Computed values

1. Li3CeSb2 [P-3m1], (10-10) surface, 7.9 Å film: PBEsol+SOC E_vac − EF 3.47 eV
2. AlIn3O6 [Cm]: r2SCAN theoretical density 6.383 g/cm³, average distance from each atom to its closest neighbor 1.993 angstrom, a-axis length 11.73 angstrom, cell parameter along the b axis 3.195 angstrom, cell parameter along the c axis 6.699 angstrom, conventional-cell β 104.4 deg
3. tetragonal Co3Ga2 [P4/mmm], (110)-oriented surface, 7.9 Å film: r2SCAN (remark: doubtful) E_surf 1.71 J/m2
4. Hf2ZrTiN2 [Amm2], (010) surface, 3.7 Å film: PBEsol+DMFT largest screened d-shell local moment in the paramagnetic phase 0.203 Bohr magnetons, largest instantaneous d-shell magnetic moment 1.465 Bohr magnetons, QP mass enhancement 1.082
5. stannite Cu2HgSnTe4, germanium substituting for mercury (Ge_Hg), 1 in 4: r2SCAN a-axis length 6.311 angstrom, cell parameter along the c axis 12.22 angstrom, mean dopant-site bond length (CN = 4) 2.834 angstrom, lattice volume change on a per-atom basis 0.030 %
6. rhombohedral RbScS2 [R-3m], (11-20)-oriented surface, 9.5 Å film: PBEsol E_surf 0.57 J/m2
7. orthorhombic LuB2C [Pbam]: r2SCAN+D4 formation energy from the elements -0.68 eV/atom
8. tetragonal YCrPt6 [P4/mmm], gold substituting for platinum (Au_Pt) (next to 8 Pt and 4 Y), 1 in 24: PBEsol+DMFT largest screened d-shell local moment in the paramagnetic phase 3.815 Bohr magnetons, largest instantaneous d-shell magnetic moment 3.996 Bohr magnetons
9. tetragonal ordered Mg0.5Cd0.5SiP2 [I-4], antimony substituting for cadmium (Sb_Cd), 1 in 4: HSE06 calculated gap between the highest occupied and lowest unoccupied levels 0.000 eV
10. orthorhombic Ir12NiRu3 [Immm]: PET-OMat-S (machine-learned potential) incompressibility 320 GPa
11. orthorhombic Rh21Ni2Pt [Immm]: r2SCAN theoretical density 12.59 g/cm³, average distance from each atom to its closest neighbor 2.655 angstrom, a-axis length 5.365 angstrom, cell parameter along the b axis 7.567 angstrom, cell parameter along the c axis 16.08 angstrom, Pt–neighbour distance averaged over the 12 closest atoms 2.708 angstrom
12. monoclinic Hf2ZrSn2S10 [Cm], sheet, 2 layers: LDA calculated minimum vertical band gap 0.963 eV
13. tetragonal Ti2NbC2N [I4mm], (100)-oriented surface, 9.2 Å film: optB88-vdW (remark: doubtful: it includes the strain energy of another functional's geometry) E_surf 3.39 J/m2
14. orthorhombic Pb3SnS4 [Pmn2_1], neutral antisite tin on the lead sublattice (Sn_Pb) (site 1 of 2), 32-atom cell: evGW0@r2SCAN calculated width of the largest electronic gap close to EF 0.944 eV, calculated gap between the highest occupied and lowest unoccupied levels 0.944 eV
15. TiPtAu, (001) film, about 8 Å thick (on the ordered crystal's own axes), with Cu for the outermost Au: PBEsol average distance from each atom to its closest neighbor 2.579 angstrom, thickness between the outermost atoms 6.691 angstrom, nearest-neighbor distance between a substituted site and the rest of the film 2.550 angstrom
16. Ag2F5 [P-1], Hg substituting for Ag (site 3 of 4), 1 in 8: v2-sregTM DOS within ~0.4 eV of EF 0.245 states/eV per atom
17. monoclinic Bi3AsS3 [P2_1/m], (010)-oriented surface, 4.1 Å film: HSE06 E_surf 0.19 J/m2
18. CaPb2Br6, sulfur substituting for bromine (S_Br) (next to 3 Pb) in a sheet, 1 in 18: HISS E_vac − E_VBM 7.73 eV
19. MgRuNiAl [F-43m], (110) surface, 16.8 Å film: PBEsol (remark: doubtful) DOS within ~0.2 eV of EF 0.620 states/eV per atom
20. rhombohedral Ta6Nb [R-3], (11-20)-oriented surface, 12.3 Å film: r2SCAN average distance from each atom to its closest neighbor 2.755 angstrom, extent of the slab's atomic coordinates along the surface normal 10.98 angstrom, smallest interatomic separation 2.633 angstrom
21. hexagonal Mg2La [P6_3/mmc], lead substituting for magnesium (Pb_Mg) (site 1 of 2), 1 in 24: PBEsol DOS within ~0.4 eV of EF 1.068 states/eV per atom
22. monoclinic ordered GeS0.375Se0.125Te0.5 [Cm]: PBEsol a-axis length 17.77 angstrom, cell parameter along the b axis 3.975 angstrom, cell parameter along the c axis 12.97 angstrom, conventional-cell β 124.5 deg
23. Pt4Ag, (101) film, about 10 Å thick ({531} on the underlying cubic axes), with Ni for the outermost Pt: HISS DOS within ~0.2 eV of EF 0.334 states/eV per atom, DOS spin polarization near EF -13.55 %, largest atomic spin magnetic moment 1.460 Bohr magnetons
24. monoclinic BiSb3S3Te3 [Pm], sheet, 1 layer: PET-MAD-S 1.6 (machine-learned potential) (remark: doubtful: it includes the strain energy of another functional's geometry) formation energy from the elements -0.20 eV/atom
25. monoclinic BaCoSO [P2_1/m], lanthanum substituting for barium (La_Ba), 1 in 8: r2SCAN energy of substitution -0.42 eV
26. trigonal LaPdGa [P31m], indium substituting for gallium (In_Ga), 1 in 9: PET-OMAD-S (machine-learned potential) energy of substitution 0.18 eV
27. cubic NiZnAs [F-43m], indium substituting for zinc (In_Zn), 1 in 8: MACE-MPA-0 (machine-learned potential) energy of substitution 0.47 eV
28. orthorhombic TaMoSe3Te [Pmm2], iron substituting for molybdenum (Fe_Mo) (next to 4 Se and 2 Te), 12.5% Fe: r2SCAN+rVV10 a-axis length 3.436 angstrom, cell parameter along the b axis 13.37 angstrom, cell parameter along the c axis 5.939 angstrom, mean dopant-site bond length (CN = 6) 2.542 angstrom, lattice volume change on a per-atom basis 0.022 %
29. Ba3SnCl2 [Immm]: PBEsol elastic-constant Debye temperature TD 160.5 K
30. monoclinic ordered In0.75Ga0.25Te0.125Se0.875 [Cm], sheet, 1 layer: rVV10 calculated minimum vertical band gap 1.315 eV
31. monoclinic ordered PbS0.6Se0.4 [C2/m]: r2SCAN (remark: doubtful) harmonic mean of the directional hole effective masses 0.143 m_e
32. cubic Cr4SnS8 [F-43m]: PBEsol+DMFT largest screened d-shell local moment in the paramagnetic phase 3.066 Bohr magnetons, largest instantaneous d-shell magnetic moment 3.290 Bohr magnetons